Computed values

Crystal & Symmetry & Case & Method & Frequency ω at which the normalized cumulative κL reaches 50% [1/cm] & Frequency ω at which the normalized cumulative κL reaches 90% [1/cm] \\
\hline
MgGa2SnN4 & No. 121 & at 300 kelvin & r2SCAN meta-GGA & 79 & 159 \\